Simulation summary

1. SrAgAl3 (Cmcm): r²SCAN plasma frequency ω$_{p}$ 4.66 eV, v$_{F}$,rms 7.28 ×10⁵ m/s, product of electrical resistivity ρ and carrier mean free path λ 17.6 ×10⁻¹⁶ Ω m², min. plasma freq. 4.31 eV, maximum Drude plasma frequency 4.94 eV, figure of merit ρλ along the optimal transport axis 16.5 ×10⁻¹⁶ Ω m²
2. HfIrPdZn (I$\bar{4}$m2, no. 119): r²SCAN (remark: metallic, and in good metals electrons carry most of the heat) B/G ratio 2.66, longitudinal sound velocity 4.53 km/s, speed of sound (transverse waves) 2.27 km/s, Debye-averaged speed of sound 2.54 km/s, Debye temperature 303 K, amorphous limit of the lattice thermal conductivity 0.81 W m-1 K-1
3. IrZnIn$_{2}$ (P6$_{3}$/mmc, no. 194): r²SCAN average QTAIM atomic volume of Ir 22.9 Å^3, average QTAIM atomic volume of Zn 14.2 Å^3, average QTAIM atomic volume of In 18.2 Å^3
4. Cs2Zr(PO4)2 (P-3m1): r2SCAN+SOC valence-band spin-splitting energy 0.00 meV, valence-band spin-splitting constant 0.00 eV Å, magnitude of the conduction-band spin splitting 0.00 meV, spin-splitting coefficient α$_{CB}$ 0.00 eV Å
5. BaRhSn (C2/m, no. 12): r²SCAN atomic volume 28.5 Å^3/atom
6. YHIBr (R3m, no. 160): r2SCAN+rVV10 avg. Bader charge (Y) 1.97 e, avg. Bader charge (H) -0.65 e, avg. Bader charge (I) -0.61 e, avg. Bader charge (Br) -0.70 e
7. YSi (Pnma): r²SCAN electric field gradient V$_{zz}$ at Y -1.98 ×10²¹ V/m², (V$_{xx}$ − V$_{yy}$)/V$_{zz}$ at the Y site 0.18, electric field gradient V$_{zz}$ at Si -2.83 ×10²¹ V/m², (V$_{xx}$ − V$_{yy}$)/V$_{zz}$ at the Si site 0.56
8. ZrIr$_{6}$Si$_{4}$ (P$\bar{6}$m2, no. 187): r²SCAN electronic density of states N(E$_{F}$) with SO coupling 0.45 per eV per atom, binding energy per atom relative to free atoms (SOC included) 6.49 eV atom⁻¹